DFT results

r²SCAN+rVV10//rev-vdW-DF2 run on reaction Rh(hfac)(CO)2* → Rh(CF3C(O)CC(CF3)O)(CO)2* + H* on Rh(211) precovered with 5.6 Al per nm², 1.78 nm² cell, hfac: hexafluoroacetylacetonate (remark: the same calculation in rev-vdW-DF2 missed its lab check on clean surfaces' barriers; the barrier may be too low, as DFT didn't follow the whole path; the slab's lower magnetic state isn't used; it binds differently on the clean surface) finished: energy of the transition state less that on the clean surface, both relative to the gas = -0.58 eV